DFT results

atomic Cl adsorbed on AlN(0001), with NH2 on three in four of the top Al atoms and NH3 on the rest, coverage 1.00 per nm² | r²SCAN+rVV10 (remark: the slab has an unscreened polarization field) | length of the shortest adsorbate-to-surface Cl-N bond 2.51 angstrom | shortest H-bond distance r(H···Cl), surface N-H donor 2.20 angstrom